DFT results

With r²SCAN, we obtain for orthorhombic MnFe₃Pd₃Ni (space group Pmm2) (under biaxial strain of +2.4% in the (001) plane, other dimensions fixed) a total magnetic moment per atom of 1.89 μB per atom.
With PBEsol+DMFT, we obtain for Mn3AuN (space group P-4m2) (-1.5% biaxial strain in the (110) plane) a max. long-lived d moment (PM state) of 3.553 μ_B and a largest instantaneous d-electron local moment of 3.717 μ_B.
With r²SCAN, we obtain for rhombohedral Co₃CuAl₃ (space group R3m) (under uniaxial strain of +3% in the [0001] direction, other dimensions fixed) a total magnetic moment per atom of 0.67 μB per atom.
With HSE06, we obtain for Mg2Sc2Pd3Pt9 (space group I4/mmm) (remark: doubtful: it includes the strain energy of another functional's geometry) a formation energy of -0.91 eV/atom.
Calculations on V4Cr (space group R-3m) (-3% uniaxial strain along [0001], other dimensions held) with BEEF-vdW yield a density of states within about 0.2 eV of the Fermi energy of 1.474 states/eV per atom, a strain energy of 10.44 meV per atom and a uniaxial stress σ (positive in tension) of -8.024 GPa.
With PET-OMAD-S (machine-learned potential), we obtain for rhombohedral Hf₂GaC (space group R3m) a bulk modulus B of 130 GPa.
Calculations on rhombohedral CH₆F₆N₃Sb (space group R3̄m) with r²SCAN+D4 (remark: doubtful) yield an orientationally averaged effective hole mass (harmonic average) of 6.162 m_e.
Calculations on tetragonal W₂FePt₉ (space group P4/mmm) with r²SCAN yield a V/N of 15.1 Å3/atom.
With HSE06, we obtain for orthorhombic Na₂ThF₆ (space group Immm) a computed band-gap energy of 8.81 eV.
Calculations on triclinic C₁₈H₁₂Br₄ (space group P1̄) with TM yield a conduction-band effective mass of 0.66 m_e.
With r²SCAN, we obtain for COS (space group R3m) a computed minimum direct energy gap of 5.508 eV.
With TM, we obtain for tetragonal ordered Mo₀.₅W₀.₅Ir₂Cd (space group P4/mmm) (remark: doubtful: it includes the strain energy of another functional's geometry) a formation energy of -0.14 eV/atom.
With WC, we obtain for rhombohedral Cu₂AuSn₄ (space group R3̄m) (pressurized to 2.5 GPa) a density of states within about 0.2 eV of the Fermi energy of 0.386 states/eV per atom.
Calculations on tetragonal ordered Cd₀.₅Hg₀.₅Te (space group P4/mmm) with MN12-L yield a density of states within about 0.2 eV of the Fermi energy of 0.452 states/eV per atom and a ⟨vF⟩ of 6.764 10⁵ m/s.
With PBEsol, we obtain for rock-salt BaO ([001], [110] shear strain component = +4.5%) (remark: doubtful) a conduction-band effective mass of 0.49 m_e. Experiment gives unstrained BaO (phase not stated) an electron mass of 0.59 m_e (600 K, Hall mobility).
With r²SCAN+D3(BJ), we obtain for Ag2HgSiS2Se2 (space group Fmm2) a formation energy of -0.38 eV/atom.
With r²SCAN, we obtain for orthorhombic Y₄GeBiSe₂ (space group Imma) a cell length a of 8.407 Å, a cell parameter along the b axis of 8.442 Å, a c-axis length of 11.92 Å, a density of 6.241 g/cc, an average nearest-neighbour interatomic distance of 2.936 Å and a shortest Y–neighbor distance in the first coordination shell of 2.886 Å.
Calculations on Li8ZrSnO8 (space group Amm2) with r²SCAN yield a conduction-band effective mass of 0.72 m_e.
Calculations on orthorhombic Mn₂IrCo₂CuAl₂ (space group Fmm2) with SevenNet-0 (machine-learned potential) yield a bulk modulus B of 146 GPa.
With r²SCAN, we obtain for Ru3Cu2Al5 (space group P2/m) a density of states within about 0.2 eV of the Fermi energy of 0.243 states/eV per atom.
With r²SCAN, we obtain for rhombohedral ZnMoH₆ (space group R3̄m) a density of 5.615 g/cc, an average nearest-neighbour interatomic distance of 1.681 Å, a cell length a of 3.503 Å, a c-axis length of 13.97 Å and a mean distance between the hydrogen site and the 2 closest atoms of 1.612 Å.
With PET-MAD-S 1.6 (machine-learned potential), we obtain for CuAl2S3I (space group Cm) (+4.5% uniaxial strain along [100]) a V/N of 23.0 Å3/atom.
With r²SCAN, we obtain for trigonal Nb₅WC₃N₃ (space group P3m1) (under biaxial strain of -2.25% in the (101̄0) plane, other dimensions fixed) an average nearest-neighbour interatomic distance of 2.175 Å, a shortest W–neighbor distance in the first coordination shell of 2.143 Å and a maximum first-shell bond length around tungsten of 2.195 Å.
Calculations on Y4SeTe2 (space group R-3m) with LDA (remark: doubtful: it includes the strain energy of another functional's geometry) yield a formation energy of -1.28 eV/atom.